zinc-blende CdTe (F-43m), V_Cd–Na_Cd pair, ground-state structure at each charge state q | r2SCAN meta-GGA (remark: not checked against measurements) | relaxation volume (charge -1, Fermi level at the valence band top): -19.6 Å³ | relaxation volume (charge -1, Fermi level at the conduction band bottom): -32.3 Å³ | slope of the formation energy with tensile biaxial strain in the (001) plane (charge -1, Fermi level at the valence band top, minimum over orientations): 0 meV/% | slope of the formation energy with tensile biaxial strain in the (001) plane (charge -1, Fermi level at the valence band top, maximum over orientations): 97 meV/% | slope of the formation energy with tensile strain under uniaxial stress along [110] (charge -1, Fermi level at the valence band top, minimum over orientations): -1 meV/% | slope of the formation energy with tensile strain under uniaxial stress along [110] (charge -1, Fermi level at the valence band top, maximum over orientations): 82 meV/%
hexagonal La2O3, Zr_La–Y_La pair, ground-state structure at each charge state q | HSE06 hybrid DFT (remark: not checked against measurements) | relaxation volume (charge +1, Fermi level at the valence band top): -8.6 Å³ | relaxation volume (charge +1, Fermi level at the conduction band bottom): -7.8 Å³ | slope of the formation energy with tensile biaxial strain in the (001) plane (charge +1, Fermi level at the valence band top): 200 meV/% | slope of the formation energy with tensile strain under uniaxial stress along [100] (charge +1, Fermi level at the valence band top, minimum over orientations): 29 meV/% | slope of the formation energy with tensile strain under uniaxial stress along [100] (charge +1, Fermi level at the valence band top, maximum over orientations): 36 meV/%
zincite (ZnO), Na_Zn–Cu_Zn pair, ground-state structure at each charge state q | r2SCAN meta-GGA (remark: not checked against measurements) | relaxation volume (charge -1, Fermi level at the valence band top): 3.5 Å³ | relaxation volume (charge -1, Fermi level at the conduction band bottom): 1.8 Å³ | slope of the formation energy with tensile biaxial strain in the (001) plane (charge -1, Fermi level at the valence band top): -30 meV/% | slope of the formation energy with tensile strain under uniaxial stress along [100] (charge -1, Fermi level at the valence band top, minimum over orientations): -18 meV/% | slope of the formation energy with tensile strain under uniaxial stress along [100] (charge -1, Fermi level at the valence band top, maximum over orientations): -3 meV/%
m-ZrO2, Mg_Zr–Ge_Zr pair, ground-state structure at each charge state q | r2SCAN meta-GGA (remark: the pair may not be bound; not checked against measurements) | relaxation volume (charge -4, Fermi level at the valence band top): 15.8 Å³ | relaxation volume (charge -4, Fermi level at the conduction band bottom): 15.3 Å³ | slope of the formation energy with tensile biaxial strain in the (001) plane (charge -4, Fermi level at the valence band top): -232 meV/% | slope of the formation energy with tensile strain under uniaxial stress along [100] (charge -4, Fermi level at the valence band top): -239 meV/%
rhombohedral LaAlO3 (R-3c), Sc on Al's site, in its lowest form at each charge | DD-r2SCAN (remark: rough, as the host's stress is far from linear; not checked against measurements) | relaxation volume (charge +1, Fermi level at the valence band top): 13.5 Å³ | relaxation volume (charge +1, Fermi level at the conduction band bottom): 12.2 Å³
cubic ZnSe, Ti_Zn center, ground-state structure at each charge state q | DD-r2SCAN (remark: not checked against measurements) | relaxation volume (charge +1, Fermi level at the valence band top): 9.7 Å³ | relaxation volume (charge +1, Fermi level at the conduction band bottom): 20.9 Å³ | slope of the formation energy with tensile biaxial strain in the (001) plane (charge +1, Fermi level at the valence band top, minimum over orientations): -40 meV/% | slope of the formation energy with tensile biaxial strain in the (001) plane (charge +1, Fermi level at the valence band top, maximum over orientations): -20 meV/% | slope of the formation energy with tensile strain under uniaxial stress along [110] (charge +1, Fermi level at the valence band top, minimum over orientations): -20 meV/% | slope of the formation energy with tensile strain under uniaxial stress along [110] (charge +1, Fermi level at the valence band top, maximum over orientations): -10 meV/%
α-quartz SiO2 (P3221), S_O–Mg_Si pair, ground-state structure at each charge state q | HSE06 hybrid DFT (remark: not checked against measurements) | relaxation volume (charge -2, Fermi level at the valence band top): 37.3 Å³ | relaxation volume (charge -2, Fermi level at the conduction band bottom): 3.7 Å³ | slope of the formation energy with tensile biaxial strain in the (001) plane (charge -2, Fermi level at the valence band top): -158 meV/% | slope of the formation energy with tensile strain under uniaxial stress along [100] (charge -2, Fermi level at the valence band top, minimum over orientations): -113 meV/% | slope of the formation energy with tensile strain under uniaxial stress along [100] (charge -2, Fermi level at the valence band top, maximum over orientations): -27 meV/%
zinc-blende ZnS (F-43m), interstitial Br, in the lowest form on its migration path | r2SCAN meta-GGA (remark: not checked against measurements) | relaxation volume (charge +1, Fermi level at the valence band top): 35.1 Å³ | relaxation volume (charge +1, Fermi level at the conduction band bottom): 44.5 Å³
4H-SiC (P63mc), Cl on C's site next to P on C's site, in its lowest form at each charge | r2SCAN meta-GGA (remark: not checked against measurements) | relaxation volume (charge -1, Fermi level at the valence band top): 27.2 Å³ | relaxation volume (charge -1, Fermi level at the conduction band bottom): 26.9 Å³ | slope of the formation energy with tensile biaxial strain in the (001) plane (charge -1, Fermi level at the valence band top): -681 meV/% | slope of the formation energy with tensile strain under uniaxial stress along [100] (charge -1, Fermi level at the valence band top, minimum over orientations): -287 meV/% | slope of the formation energy with tensile strain under uniaxial stress along [100] (charge -1, Fermi level at the valence band top, maximum over orientations): -243 meV/%
monoclinic HfO2 (P21/c), F on O's site next to Lu on Hf's site, in its lowest form at each charge | HSE06 hybrid DFT (remark: not checked against measurements) | relaxation volume (charge -1, Fermi level at the valence band top): 7.1 Å³ | relaxation volume (charge -1, Fermi level at the conduction band bottom): 7.0 Å³
2H-AlN, V_Al–S_N pair, ground-state structure at each charge state q | DD-r2SCAN (remark: not checked against measurements) | relaxation volume (charge -1, Fermi level at the valence band top): 11.1 Å³ | relaxation volume (charge -1, Fermi level at the conduction band bottom): 4.1 Å³ | slope of the formation energy with tensile biaxial strain in the (001) plane (charge -1, Fermi level at the valence band top): -322 meV/% | slope of the formation energy with tensile strain under uniaxial stress along [100] (charge -1, Fermi level at the valence band top, minimum over orientations): -130 meV/% | slope of the formation energy with tensile strain under uniaxial stress along [100] (charge -1, Fermi level at the valence band top, maximum over orientations): -86 meV/%
c-BN, S_i center, in the lowest-lying minimum on its diffusion path | r2SCAN meta-GGA (remark: not checked against measurements) | relaxation volume (charge 0): 20.1 Å³
cubic C (Fd-3m), O_C–Be_C pair, ground-state structure at each charge state q | DD-r2SCAN | relaxation volume (charge 0): 4.1 Å³ | slope of the formation energy with tensile biaxial strain in the (001) plane (charge 0): -213 meV/% | slope of the formation energy with tensile strain under uniaxial stress along [110] (charge 0, minimum over orientations): -128 meV/% | slope of the formation energy with tensile strain under uniaxial stress along [110] (charge 0, maximum over orientations): -83 meV/%
zinc-blende GaAs (F-43m), H_i–Se_As pair, ground-state structure at each charge state q | DD-r2SCAN | relaxation volume (charge 0): 7.5 Å³ | slope of the formation energy with tensile biaxial strain in the (001) plane (charge 0): -40 meV/% | slope of the formation energy with tensile strain under uniaxial stress along [110] (charge 0, minimum over orientations): -27 meV/% | slope of the formation energy with tensile strain under uniaxial stress along [110] (charge 0, maximum over orientations): -13 meV/%
tetragonal HfSiO4 (I41/amd), K_i center, in the lowest-lying minimum on its diffusion path | HSE06 hybrid DFT (remark: not checked against measurements) | relaxation volume (charge +1, Fermi level at the valence band top): 15.6 Å³ | relaxation volume (charge +1, Fermi level at the conduction band bottom): 19.5 Å³
ordered Hf0.5Zr0.5O2 (Pc), W_Hf–Al_Zr pair, ordered alloy, ground-state structure in each charge state | r2SCAN meta-GGA (remark: not checked against measurements) | relaxation volume (charge 0): -8.3 Å³